rev-vdW-DF2 run on α-cristobalite SiO2(101) with 4.9 single silanols per nm², band of the bend of OH bonded to Si (mixed with the Si-O stretch of OH bonded to Si; motion of the slab's own bonds; 2 modes per cell) at the reacting site before the step O-H* + SiMe3Cl → O-SiMe2Cl* + CH4, 1.6 nm² cell (remark: not checked against measurements) finished: infrared intensity (per cell, field normal to the surface) = 22 km/mol
PBEsol run on Mo(110) with no preadsorbed species, band of the bend of CH bonded to two C and two Mo (mixed with the bend of CH bonded to two C and Mo; C-C stretch of CH bonded to two C and Mo; the 4th highest in wavenumber of 7 such; 2 modes per cell) at the reacting site before the step C5H5* + H* → CpH (earlier: CpH dissociates at a bond to H), slab model with a cell area of 1.1 nm² (remark: not checked against measurements) finished: infrared intensity (per cell, field normal to the surface) = 1.4 km/mol
r²SCAN+rVV10 run on amorphous HfO₂ with 6.7 OH/nm², band of the O-H stretch of OH bonded to two Hf (2 modes per cell) at the reacting site before the step O-H* + MoO2Cl2 → O-MoO2Cl* + HCl, slab model with a cell area of 1.2 nm² (remark: not checked against measurements; one small patch, and a learned potential made the glass) finished: infrared intensity (per cell, field normal to the surface) = 64 km/mol
rev-vdW-DF2 run on Ru(0001) with no preadsorbed species, band of the skeletal bend at C bonded to Co, O and three Ru (one mode per cell) at the reacting site after the step CoCp(CO)2 → Co(C5H5)(CO)* + CO*, slab model with a cell area of 1.0 nm² (remark: not checked against measurements; the product may have lower forms) finished: infrared intensity (per cell, field normal to the surface) = 0.0 km/mol